Relaxed structures from a DFT study of interstitial H near the interface of SiO2 on Si0.5Ge0.5(001) strained to Si

They can include metastable forms and reference structures, such as a clean host or a free molecule. Learned potentials proposed many of the starting structures, and made any amorphous part.

A periodic cell (Ge44H7O69Si89, charge -1), relaxed in r2SCAN:
209
Lattice="10.8886 0 0 0 10.8886 0 0.5626 0.159 30.5215" pbc="T T T"
O 2.854 8.175 0.141
O 8.376 2.652 0.26
Si 7.856 7.227 0.498
Si 4.407 4.164 0.635
Si 1.691 7.096 0.591
Si 1.356 1.278 0.743
Si 3.962 9.299 0.673
Si 7.271 1.546 0.787
Si 9.437 3.778 0.848
Si 9.155 9.178 0.78
Ge 5.694 8.11 1.828
Si 2.799 5.411 1.876
Si 8.281 5.469 2.001
Ge 0.139 8.253 1.967
Si 2.818 10.873 2.014
Ge 5.71 2.812 2.065
Ge 0.081 2.623 2.189
Si 8.239 10.836 2.158
Ge 4.2 6.823 3.29
Ge 4.215 1.383 3.372
Si 1.526 4.082 3.387
Ge 9.693 6.792 3.403
Si 6.815 9.494 3.436
Si 1.486 9.559 3.443
Si 6.996 4.174 3.501
Ge 9.586 1.28 3.583
Si 2.879 2.768 4.788
Ge 0.161 5.404 4.838
Ge 5.512 5.46 4.826
Si 2.857 8.173 4.756
Si 8.279 8.192 4.768
Si 8.296 2.777 4.881
Ge 0.122 10.811 4.932
Ge 5.537 10.874 4.86
Ge 1.532 1.386 6.221
Si 4.173 4.096 6.238
Ge 1.544 6.823 6.221
Ge 6.958 6.827 6.214
Si 4.14 9.516 6.219
Ge 6.937 1.389 6.252
Si 9.654 4.083 6.259
Si 9.581 9.481 6.263
Si 2.845 5.429 7.646
Si 8.282 5.417 7.62
Ge 5.564 8.218 7.63
Ge 11.009 8.174 7.642
Si 2.822 10.857 7.626
Si 8.269 10.866 7.644
Ge 0.146 2.75 7.663
Ge 5.564 2.78 7.655
Ge 4.161 1.364 9.015
Ge 9.626 6.774 9.037
Si 1.49 9.531 9.044
Ge 9.619 1.351 9.061
Si 1.53 4.085 9.058
Si 6.967 4.098 9.058
Ge 4.19 6.813 9.057
Si 6.931 9.551 9.056
Si 2.87 2.749 10.45
Si 2.839 8.214 10.448
Si 8.281 8.176 10.401
Ge 5.533 10.897 10.447
Si 8.29 2.758 10.469
Ge 5.587 5.422 10.473
Ge 11.013 5.387 10.455
Ge 11.008 10.846 10.477
Ge 1.524 6.784 11.843
Si 9.58 9.486 11.82
Ge 1.544 1.361 11.856
Ge 6.898 1.406 11.873
Si 4.206 4.076 11.869
Si 9.645 4.07 11.884
Ge 6.989 6.819 11.871
Si 4.152 9.577 11.856
Ge 10.944 8.12 13.21
Ge 5.569 8.251 13.201
Si 8.203 10.81 13.177
Ge 11.053 2.732 13.266
Si 2.893 5.417 13.255
Si 8.325 5.419 13.289
Si 2.848 10.892 13.324
Ge 5.547 2.798 13.374
Ge 9.589 1.251 14.507
Ge 4.254 6.854 14.624
Si 1.442 9.446 14.557
Si 1.576 4.079 14.655
Si 7.006 4.149 14.745
Si 6.898 9.543 14.675
Ge 4.158 1.398 14.825
Ge 9.628 6.781 14.761
Si 10.92 10.722 15.864
Si 8.359 2.66 15.971
Si 2.788 8.169 15.966
Ge 11.113 5.386 16.097
Ge 5.803 5.713 16.121
Si 8.253 8.239 16.082
Si 3.011 2.999 16.217
Ge 5.601 10.889 16.185
O 1.071 0.884 16.577
Si 10.068 3.605 17.252
Si 7.303 1.165 17.426
Si 4.223 4.602 17.358
Si 1.82 6.579 17.391
Si 3.962 9.598 17.364
Si 9.427 9.753 17.373
Si 0.797 2.001 17.718
O 2.289 2.655 17.711
Ge 6.934 7.184 17.774
O 3.058 5.635 17.913
O 8.401 10.929 17.924
H 3.049 10.546 18.064
O 5.004 3.97 18.642
H 9.647 3.989 18.611
O 6.802 2.006 18.736
O 1.109 7.211 18.715
O 9.989 8.961 18.702
Si 5.328 8.548 18.889
O 11.226 1.201 19.049
Si 6.317 3.406 19.389
O 7.54 4.48 19.42
Si 10.635 7.666 19.444
O 9.595 6.409 19.46
Si 8.01 6.032 19.65
O 5.928 9.844 19.729
O 4.754 7.52 20.044
Si 10.941 1.223 20.635
O 5.855 3.116 20.895
O 11.046 8.122 20.94
O 9.35 1.165 20.993
O 0.692 2.587 21.187
O 7.753 6.336 21.239
Si 5.649 10.4 21.23
O 0.718 10.76 21.25
O 4.667 0.789 21.303
O 3.276 2.961 21.548
Si 4.569 7.661 21.653
Si 4.738 2.342 21.762
O 7.056 10.875 21.836
O 1.605 4.958 21.905
Si 10.948 9.423 21.896
O 3.045 7.263 22.011
Si 8.608 0.244 22.117
Si 1.795 3.341 22.087
O 4.942 9.191 22.058
O 9.369 9.705 22.151
O 5.53 6.662 22.473
Si 7.034 6.116 22.683
Si 2.341 6.061 22.835
O 7.023 4.556 23.141
O 5.254 2.521 23.287
O 0.806 9.144 23.29
O 8.741 0.968 23.543
O 1.521 2.832 23.592
O 3.486 5.234 23.623
O 1.34 6.67 23.938
O 7.718 6.988 23.863
Si 6.245 3.507 24.117
H 1.959 3.247 24.343
Si 0.679 8.045 24.468
O 10.03 7.743 24.766
Si 8.128 1.212 25.013
O 7.253 2.576 24.966
O 5.372 4.376 25.164
Si 3.947 5.127 25.162
Si 8.588 7.222 25.212
O 7.22 10.816 25.447
O 2.782 4.223 25.838
O 4.075 6.594 25.808
O 1.395 8.591 25.786
O 9.391 1.427 25.994
O 8.705 5.806 25.999
O 7.973 8.373 26.178
O 5.458 8.847 26.208
H 2.848 10.582 26.346
Si 6.903 9.565 26.444
O 0.809 2.706 26.658
Si 4.578 7.669 26.917
Si 2.169 9.425 26.939
Si 10.204 2.241 27.128
Si 2.088 3.567 27.149
O 9.365 3.594 27.442
Si 9.012 5.181 27.469
O 3.281 8.397 27.559
O 3.187 2.609 27.838
O 5.354 4.163 27.914
O 6.934 10.166 27.949
O 5.462 6.837 27.994
O 1.099 9.949 28.03
O 10.29 5.991 28.067
O 5.441 1.457 28.249
O 1.698 4.75 28.155
O 7.668 5.361 28.346
O 10.399 1.209 28.359
Si 4.637 2.831 28.523
Si 6.08 5.46 28.602
Si 6.175 0.227 29.029
Si 0.607 5.535 29.068
Si 11.084 10.803 29.072
O 9.966 9.841 29.731
O 1.45 6.722 29.771
H 7.585 7.448 29.795
O 5.095 10.233 29.843
O 7.262 0.912 30
O 4.493 3.139 30.105
O 10.891 4.46 30.103
O 5.782 5.399 30.197
O 1.1 0.392 30.307
H 9.719 6.882 30.334
H 2.499 2.428 30.359

A periodic cell (Ge44H7O69Si89, charge -1), relaxed in r2SCAN:
209
Lattice="10.8886 0 0 0 10.8886 0 0.5626 0.159 30.5215" pbc="T T T"
O 2.893 8.147 0.163
O 8.38 2.667 0.263
Si 9.226 8.805 0.497
Si 4.418 4.111 0.639
Si 1.731 7.059 0.618
Si 1.315 1.255 0.733
Si 3.935 9.325 0.668
Si 7.317 1.509 0.79
Si 7.397 7.33 0.834
Si 9.428 3.792 0.862
Si 2.82 5.36 1.882
Si 8.281 5.488 2.023
Ge 0.153 8.217 1.974
Ge 5.571 8.233 2.019
Si 8.366 10.708 1.986
Si 2.797 10.88 2.027
Ge 5.745 2.774 2.062
Ge 0.068 2.616 2.201
Ge 4.175 6.748 3.348
Ge 4.231 1.373 3.373
Si 1.534 4.052 3.401
Ge 9.727 6.771 3.421
Si 1.483 9.535 3.448
Ge 9.552 1.214 3.526
Si 7.016 4.144 3.5
Si 6.933 9.572 3.45
Si 2.894 2.745 4.799
Si 2.859 8.164 4.774
Si 8.319 8.184 4.778
Si 8.317 2.739 4.865
Ge 0.168 5.365 4.856
Ge 5.551 5.426 4.851
Ge 0.119 10.81 4.916
Ge 5.562 10.873 4.863
Ge 1.539 1.364 6.222
Si 4.188 4.074 6.25
Ge 1.548 6.799 6.228
Ge 6.985 6.821 6.219
Si 4.168 9.5 6.219
Ge 6.956 1.382 6.261
Si 9.664 4.042 6.264
Si 9.608 9.475 6.273
Si 8.302 5.396 7.619
Ge 5.585 8.203 7.637
Si 2.839 10.839 7.623
Ge 0.16 2.726 7.674
Ge 5.58 2.764 7.668
Si 2.86 5.413 7.652
Ge 11.027 8.161 7.651
Si 8.285 10.852 7.651
Ge 4.172 1.348 9.02
Ge 9.641 6.757 9.039
Si 1.511 9.517 9.05
Ge 9.634 1.334 9.073
Si 1.542 4.07 9.064
Si 6.984 4.087 9.064
Ge 4.206 6.8 9.061
Si 6.947 9.538 9.063
Si 8.296 8.16 10.405
Si 2.885 2.736 10.455
Si 8.307 2.747 10.476
Ge 5.603 5.411 10.477
Ge 11.029 5.375 10.461
Si 2.857 8.201 10.455
Ge 11.026 10.832 10.484
Ge 5.547 10.884 10.452
Ge 1.54 6.773 11.849
Si 9.596 9.473 11.824
Ge 1.559 1.351 11.863
Ge 6.911 1.397 11.877
Si 4.221 4.066 11.873
Si 9.661 4.06 11.892
Ge 7.004 6.808 11.878
Si 4.168 9.566 11.864
Ge 10.96 8.111 13.215
Ge 5.586 8.243 13.208
Si 8.219 10.801 13.178
Ge 11.07 2.724 13.273
Si 2.91 5.408 13.26
Si 8.341 5.411 13.295
Si 2.864 10.884 13.331
Ge 5.562 2.791 13.379
Ge 9.603 1.244 14.508
Ge 4.269 6.847 14.63
Si 1.457 9.438 14.563
Si 1.593 4.074 14.662
Si 6.915 9.539 14.679
Ge 4.173 1.393 14.831
Si 7.019 4.144 14.751
Ge 9.643 6.776 14.767
Si 10.936 10.719 15.866
Si 8.375 2.655 15.973
Si 2.804 8.164 15.973
Ge 11.131 5.386 16.102
Ge 5.819 5.711 16.129
Si 8.27 8.237 16.086
Si 3.028 2.994 16.226
Ge 5.619 10.887 16.188
O 1.085 0.885 16.575
Si 10.082 3.606 17.251
Si 7.32 1.165 17.431
Si 4.239 4.599 17.367
Si 1.837 6.577 17.402
Si 3.978 9.599 17.366
Si 9.443 9.753 17.376
Si 0.808 2.001 17.718
O 2.303 2.65 17.719
Ge 6.949 7.189 17.78
O 3.074 5.631 17.923
O 8.416 10.927 17.928
H 3.062 10.549 18.059
H 9.659 3.99 18.61
O 6.824 2.011 18.739
O 5.024 3.97 18.651
O 1.126 7.211 18.725
O 10.007 8.963 18.705
Si 5.344 8.559 18.896
O 11.222 1.2 19.044
Si 6.34 3.41 19.395
O 7.561 4.487 19.426
O 9.613 6.415 19.473
Si 10.653 7.672 19.453
Si 8.027 6.04 19.655
O 5.939 9.859 19.734
O 4.771 7.533 20.052
Si 10.95 1.241 20.632
O 5.884 3.119 20.902
O 11.062 8.141 20.946
O 9.363 1.19 21.01
O 0.709 2.611 21.159
O 7.761 6.35 21.242
Si 5.661 10.417 21.235
O 0.733 10.782 21.248
O 4.678 0.805 21.311
O 3.292 2.989 21.516
Si 4.581 7.679 21.659
Si 4.747 2.362 21.758
O 7.07 10.89 21.84
O 1.615 4.981 21.894
Si 10.966 9.446 21.898
O 3.054 7.287 22.011
Si 8.62 0.264 22.129
Si 1.812 3.363 22.062
O 4.954 9.209 22.064
O 9.388 9.727 22.158
O 5.54 6.681 22.483
Si 7.043 6.131 22.686
Si 2.343 6.085 22.83
O 7.031 4.57 23.138
O 5.238 2.557 23.29
O 0.832 9.173 23.289
O 8.741 0.981 23.561
O 1.545 2.838 23.562
O 3.489 5.26 23.619
O 1.335 6.691 23.928
O 7.732 6.995 23.869
Si 6.241 3.533 24.116
H 1.977 3.248 24.319
Si 0.689 8.072 24.465
O 10.034 7.793 24.753
Si 8.108 1.228 25.023
O 7.237 2.593 24.966
O 5.383 4.422 25.161
Si 3.948 5.153 25.158
Si 8.603 7.255 25.212
O 7.194 10.833 25.446
O 2.797 4.229 25.824
O 4.05 6.617 25.815
O 1.403 8.603 25.789
O 9.351 1.449 26.026
O 8.752 5.854 26.017
O 7.97 8.399 26.172
O 5.45 8.851 26.231
Si 6.892 9.58 26.447
H 2.821 10.61 26.38
O 0.802 2.715 26.568
Si 4.556 7.681 26.935
Si 2.144 9.444 26.96
Si 10.211 2.282 27.11
Si 2.066 3.568 27.108
O 9.405 3.651 27.443
Si 9.015 5.227 27.493
O 3.265 8.421 27.58
O 3.146 2.618 27.838
O 5.33 4.142 27.912
O 5.423 6.825 28.011
O 1.053 9.951 28.038
O 6.937 10.181 27.951
O 1.62 4.742 28.098
O 5.381 1.427 28.229
O 10.246 6.055 28.168
O 7.637 5.372 28.322
O 10.457 1.295 28.361
Si 4.601 2.813 28.519
Si 6.05 5.443 28.598
Si 6.174 0.243 29.023
Si 0.617 5.551 29.078
Si 11.032 10.832 29.065
O 9.815 9.975 29.663
O 1.558 6.667 29.767
H 7.609 7.209 29.945
O 5.13 10.215 29.858
O 7.232 0.986 29.971
O 4.476 3.103 30.106
O 10.894 4.521 30.149
O 5.765 5.362 30.195
H 10.257 7.753 30.195
O 1.067 0.34 30.324
H 2.466 2.377 30.325

A periodic cell (Ge44H7O69Si89, charge -1), relaxed in r2SCAN:
209
Lattice="10.8886 0 0 0 10.8886 0 0.5626 0.159 30.5215" pbc="T T T"
O 2.929 8.101 0.131
O 8.347 2.69 0.271
H 2.196 2.721 0.482
Si 4.432 4.114 0.583
Si 1.701 7.089 0.563
Si 3.907 9.347 0.589
Si 1.364 1.545 0.757
Si 7.28 1.536 0.776
Si 7.513 7.432 0.751
Si 9.181 9.193 0.766
Si 9.397 3.813 0.871
Si 2.79 5.364 1.821
Ge 0.148 8.239 1.949
Ge 5.601 8.276 1.931
Si 2.713 10.895 1.932
Si 8.267 5.543 1.995
Ge 5.708 2.789 2.062
Si 8.259 10.836 2.168
Ge 10.886 2.672 2.278
Ge 4.156 1.375 3.323
Ge 4.179 6.768 3.266
Si 1.502 4.113 3.405
Ge 9.7 6.814 3.421
Si 1.469 9.565 3.418
Si 6.988 4.181 3.475
Si 6.845 9.567 3.505
Ge 9.552 1.278 3.633
Si 2.856 8.184 4.724
Si 2.857 2.771 4.775
Ge 5.515 5.451 4.823
Si 8.284 8.201 4.795
Ge 5.48 0.027 4.867
Si 8.266 2.794 4.894
Ge 0.145 5.422 4.861
Ge 0.122 10.808 4.936
Ge 1.525 1.389 6.222
Si 4.159 4.092 6.229
Ge 1.543 6.841 6.214
Ge 6.947 6.829 6.218
Si 4.125 9.513 6.217
Ge 6.907 1.408 6.261
Si 9.641 4.085 6.269
Si 9.583 9.492 6.279
Si 2.836 5.431 7.636
Si 8.27 5.418 7.626
Ge 5.551 8.219 7.63
Ge 11.01 8.181 7.65
Si 2.809 10.855 7.627
Si 8.252 10.876 7.642
Ge 11.022 2.746 7.666
Ge 5.539 2.788 7.668
Ge 4.145 1.361 9.02
Ge 9.621 6.773 9.036
Ge 9.604 1.353 9.064
Si 1.52 4.086 9.053
Si 6.954 4.101 9.063
Ge 4.177 6.812 9.056
Si 1.481 9.536 9.054
Si 6.92 9.552 9.054
Si 8.271 8.175 10.398
Ge 5.523 10.895 10.448
Si 2.855 2.748 10.45
Si 8.276 2.758 10.472
Ge 5.573 5.423 10.475
Ge 11.004 5.383 10.455
Si 2.828 8.211 10.45
Ge 10.992 10.847 10.482
Ge 1.515 6.779 11.843
Si 9.567 9.482 11.822
Ge 1.531 1.359 11.858
Ge 6.888 1.401 11.875
Si 4.195 4.07 11.87
Si 9.636 4.066 11.885
Ge 6.98 6.816 11.871
Si 4.143 9.572 11.857
Ge 10.932 8.112 13.209
Ge 5.559 8.245 13.202
Si 8.19 10.803 13.179
Ge 11.039 2.726 13.269
Si 2.882 5.411 13.255
Si 8.314 5.413 13.288
Si 2.836 10.886 13.323
Ge 5.535 2.789 13.376
Ge 9.577 1.242 14.508
Ge 4.245 6.845 14.624
Si 1.432 9.436 14.554
Si 1.566 4.071 14.654
Si 6.996 4.14 14.744
Si 6.887 9.533 14.678
Ge 4.148 1.386 14.826
Ge 9.619 6.772 14.761
Si 10.911 10.712 15.862
Si 8.348 2.649 15.973
Si 2.776 8.158 15.964
Ge 11.101 5.373 16.097
Ge 5.796 5.703 16.119
Si 8.244 8.227 16.082
Si 3 2.989 16.214
Ge 5.587 10.873 16.188
O 1.065 0.879 16.561
Si 10.059 3.59 17.253
Si 7.29 1.15 17.425
Si 4.214 4.592 17.354
Si 1.808 6.568 17.39
Si 3.952 9.576 17.37
Si 9.419 9.74 17.373
Si 0.79 1.985 17.715
O 2.281 2.644 17.707
Ge 6.935 7.161 17.776
O 3.049 5.625 17.906
O 8.391 10.916 17.916
H 3.039 10.523 18.069
O 4.997 3.956 18.632
H 9.639 3.978 18.61
O 6.786 1.989 18.732
O 1.096 7.197 18.711
O 9.977 8.943 18.698
Si 5.325 8.517 18.888
O 11.22 1.171 19.035
Si 6.303 3.388 19.389
O 7.531 4.457 19.415
Si 10.623 7.651 19.448
O 9.585 6.392 19.462
Si 8.003 6.005 19.663
O 5.926 9.817 19.714
O 4.773 7.482 20.045
Si 10.926 1.2 20.623
O 5.833 3.097 20.888
O 11.036 8.109 20.939
O 9.332 1.137 20.962
O 0.669 2.571 21.165
Si 5.638 10.378 21.214
O 0.706 10.742 21.244
O 4.652 0.762 21.265
O 7.748 6.292 21.253
O 3.251 2.923 21.52
Si 4.713 2.31 21.744
Si 4.575 7.634 21.655
O 7.043 10.856 21.817
O 1.604 4.934 21.874
Si 10.936 9.409 21.901
O 3.051 7.229 21.993
O 4.931 9.172 22.042
Si 8.594 0.23 22.102
Si 1.777 3.317 22.069
O 9.356 9.69 22.145
O 5.539 6.654 22.493
Si 7.03 6.072 22.703
Si 2.334 6.032 22.816
O 6.986 4.508 23.14
O 5.218 2.476 23.27
O 0.797 9.128 23.288
O 8.723 0.975 23.512
O 1.5 2.812 23.572
O 3.468 5.205 23.619
O 1.32 6.641 23.897
O 7.741 6.912 23.887
Si 6.206 3.454 24.113
H 1.904 3.235 24.337
Si 0.69 8.018 24.462
O 10.044 7.71 24.77
Si 8.145 1.199 25.003
O 7.201 2.519 24.963
O 5.328 4.317 25.158
Si 3.922 5.102 25.164
Si 8.621 7.157 25.232
O 7.292 10.764 25.445
O 4.096 6.571 25.796
O 1.446 8.528 25.763
O 9.411 1.487 25.933
O 2.74 4.235 25.857
O 8.769 5.74 26.017
H 2.984 10.495 26.145
O 7.999 8.298 26.203
O 5.505 8.818 26.176
Si 6.954 9.518 26.436
O 0.823 2.656 26.697
Si 4.602 7.662 26.891
Si 2.231 9.451 26.855
Si 10.223 2.138 27.18
Si 2.094 3.515 27.165
O 9.412 3.541 27.519
Si 9.046 5.114 27.495
O 3.322 8.41 27.533
O 3.252 2.589 27.801
O 5.401 4.157 27.869
O 1.187 10.117 27.854
O 5.488 6.831 27.979
O 6.973 10.109 27.95
O 10.284 5.97 28.14
O 5.523 1.434 28.154
O 1.72 4.681 28.215
O 10.338 1.021 28.293
Si 4.71 2.8 28.449
O 7.696 5.357 28.358
Si 6.103 5.452 28.574
Si 6.215 0.214 28.979
Si 0.637 5.505 29.078
Si 11.37 10.82 29.199
O 1.433 6.739 29.758
H 7.762 7.331 29.849
O 10.009 10.017 29.828
O 5.095 10.241 29.785
O 1.194 1.299 29.901
O 7.247 0.897 30.009
O 4.625 3.062 30.043
O 10.908 4.531 30.2
O 5.783 5.389 30.173
H 1.375 9.952 30.156

A periodic cell (Ge44H7O69Si89, charge -1), relaxed in r2SCAN:
209
Lattice="10.8886 0 0 0 10.8886 0 0.5626 0.159 30.5215" pbc="T T T"
O 2.824 8.126 0.153
O 8.317 2.649 0.289
Si 1.206 1.095 0.611
Si 4.343 4.139 0.601
Si 1.637 7.082 0.638
Si 3.901 9.274 0.657
Si 7.248 1.511 0.829
Si 9.088 9.011 0.766
Si 9.355 3.779 0.894
Si 7.469 7.304 0.908
Si 2.751 5.364 1.88
Ge 0.046 8.176 2.029
Ge 5.551 8.186 2.001
Si 2.705 10.805 1.992
Ge 0.062 2.556 2.107
Ge 5.645 2.773 2.055
Si 8.224 5.425 2.114
Si 8.243 10.727 2.122
Ge 4.127 1.34 3.341
Ge 4.135 6.726 3.345
Si 1.481 4.005 3.373
Ge 9.56 1.222 3.54
Si 6.929 4.093 3.54
Ge 9.675 6.714 3.489
Si 1.423 9.488 3.465
Si 6.824 9.528 3.504
Si 2.831 2.718 4.794
Si 2.81 8.124 4.782
Si 8.259 8.156 4.8
Si 8.262 2.699 4.877
Ge 0.125 5.293 4.874
Ge 5.486 5.401 4.873
Ge 5.443 10.85 4.87
Ge 10.973 10.782 4.936
Ge 1.494 1.343 6.238
Ge 1.506 6.746 6.231
Ge 6.929 6.795 6.237
Si 4.091 9.469 6.245
Ge 6.894 1.331 6.255
Si 4.129 4.04 6.258
Si 9.606 3.999 6.287
Si 9.557 9.449 6.282
Si 8.254 5.372 7.631
Ge 10.987 8.127 7.645
Ge 5.532 8.182 7.65
Si 2.784 10.818 7.647
Ge 5.54 2.735 7.665
Ge 10.999 2.694 7.693
Si 2.816 5.38 7.669
Si 8.232 10.82 7.658
Ge 4.135 1.325 9.027
Ge 9.6 6.735 9.044
Ge 9.583 1.303 9.081
Si 1.496 4.043 9.077
Si 6.939 4.062 9.069
Ge 4.161 6.774 9.072
Si 1.458 9.489 9.057
Si 6.903 9.51 9.076
Si 8.261 8.139 10.415
Si 2.849 2.715 10.462
Si 8.267 2.728 10.48
Ge 5.566 5.391 10.485
Ge 10.99 5.359 10.469
Si 2.817 8.183 10.46
Ge 10.978 10.804 10.493
Ge 5.513 10.868 10.463
Si 9.556 9.451 11.839
Ge 1.522 1.327 11.863
Ge 6.88 1.381 11.886
Si 4.185 4.048 11.879
Si 9.624 4.042 11.896
Ge 1.503 6.76 11.855
Ge 6.97 6.787 11.885
Si 4.132 9.547 11.868
Ge 10.931 8.098 13.227
Ge 5.559 8.232 13.211
Si 8.191 10.791 13.189
Ge 11.041 2.709 13.272
Si 2.88 5.399 13.261
Si 8.312 5.395 13.302
Si 2.833 10.868 13.334
Ge 5.535 2.78 13.383
Ge 9.583 1.23 14.518
Ge 4.245 6.835 14.63
Si 1.43 9.428 14.572
Si 1.562 4.065 14.658
Si 6.886 9.531 14.685
Ge 4.149 1.38 14.827
Si 6.994 4.131 14.758
Ge 9.617 6.76 14.774
Si 10.918 10.713 15.884
Si 8.357 2.646 15.977
Si 2.788 8.157 15.974
Ge 11.108 5.373 16.109
Ge 5.803 5.709 16.129
Si 8.251 8.233 16.084
Si 3.014 2.996 16.205
Ge 5.597 10.885 16.194
O 1.066 0.866 16.61
Si 10.064 3.591 17.261
Si 7.303 1.161 17.439
Si 4.225 4.594 17.359
Si 1.823 6.569 17.396
Si 3.957 9.598 17.368
Si 9.422 9.744 17.382
Si 0.81 2.007 17.733
O 2.3 2.66 17.701
Ge 6.932 7.192 17.774
O 3.055 5.617 17.918
O 8.396 10.92 17.933
H 3.036 10.542 18.062
O 5.008 3.957 18.64
H 9.635 3.97 18.619
O 6.818 2.014 18.747
O 1.12 7.214 18.717
O 9.993 8.96 18.712
Si 5.33 8.561 18.89
O 0.395 1.257 19.101
Si 6.327 3.416 19.391
O 7.542 4.501 19.419
O 9.609 6.401 19.434
Si 10.643 7.661 19.445
Si 8.02 6.051 19.641
O 5.937 9.847 19.741
O 4.747 7.524 20.027
Si 10.974 1.209 20.677
O 5.881 3.142 20.901
O 11.046 8.101 20.947
O 9.372 1.113 20.98
O 7.786 6.393 21.225
O 0.755 10.728 21.241
O 4.733 0.806 21.342
O 0.698 2.541 21.336
Si 5.667 10.386 21.252
O 3.312 2.95 21.56
Si 4.555 7.654 21.635
Si 4.788 2.361 21.791
Si 10.996 9.399 21.911
O 7.095 10.792 21.872
O 3.043 7.193 21.972
O 4.896 9.193 22.044
Si 8.642 0.216 22.131
O 1.573 4.884 22.081
Si 1.858 3.273 22.195
O 9.431 9.695 22.223
O 5.555 6.694 22.447
Si 7.067 6.189 22.673
Si 2.395 6.024 22.891
O 7.08 4.63 23.131
O 5.346 2.559 23.299
O 0.91 9.12 23.273
O 8.788 1.013 23.517
O 3.598 5.218 23.602
O 1.902 2.697 23.696
O 7.727 7.087 23.85
O 1.501 6.697 24.048
Si 6.324 3.569 24.112
H 1.297 2.902 24.417
Si 0.756 8.063 24.488
O 10.104 7.693 24.665
O 7.378 2.681 24.948
Si 8.246 1.321 25
Si 4.102 5.271 25.127
O 5.459 4.408 25.185
Si 8.64 7.319 25.175
O 4.383 6.799 25.549
O 7.355 10.962 25.525
O 1.338 8.692 25.838
H 3.199 10.397 25.769
O 9.558 1.578 25.91
O 2.93 4.69 26.045
O 8.679 5.93 26.01
O 8.147 8.521 26.142
O 5.647 8.949 26.211
O 0.879 3.079 26.273
Si 7.066 9.68 26.478
Si 2.427 9.552 26.688
Si 4.742 7.745 26.811
Si 10.378 2.503 26.945
Si 2.13 3.771 27.073
O 9.451 3.756 27.354
O 3.412 8.453 27.399
Si 9.003 5.309 27.469
O 3.162 2.695 27.697
O 1.73 10.513 27.779
O 5.405 4.106 27.916
O 5.476 6.808 27.923
O 7.003 10.224 28.001
O 10.232 6.144 28.138
O 10.878 1.633 28.197
O 5.32 1.405 28.28
O 1.563 4.693 28.254
O 10.116 10.004 28.328
O 7.664 5.381 28.361
Si 4.573 2.825 28.486
Si 6.067 5.441 28.581
Si 11.327 11.011 28.637
Si 6.146 0.228 29.049
Si 11.418 5.588 29.107
H 9.75 9.579 29.153
O 1.391 6.755 29.807
O 5.114 10.158 29.852
O 7.183 0.964 30.024
H 7.693 7.149 30.024
O 4.345 3.164 30.06
O 0.849 0.233 30.209
H 2.439 2.129 30.169
O 10.711 4.626 30.176
O 5.713 5.388 30.17
